Computed values

According to r2SCAN+D3(BJ), MoW2VS8 (space group Pmm2) has a density of 6.033 g/cm³, a mean distance to the nearest neighbour of 2.378 Å, a lattice constant a of 3.170 Å, a lattice constant b of 12.18 Å, a lattice constant c of 5.497 Å and a mean distance from W to its 6 nearest neighbours of 2.395 Å.